{"formula": "BeZnTe2", "sg": "R3m", "case": "+3% biaxial strain in the (0001) plane", "xc": "DFT (PBEsol)", "strain-induced change in total energy [meV atom⁻¹]": 15.09, "mean in-plane normal stress in the tension-positive convention [GPa]": 3.132}
{"formula": "MgZn3Se2Te2", "sg": "P3m1", "case": "-2.4% biaxial strain in the (0001) plane", "xc": "DFT (LDA)", "strain-induced change in total energy [meV atom⁻¹]": 11.20, "mean in-plane normal stress in the tension-positive convention [GPa]": -2.765}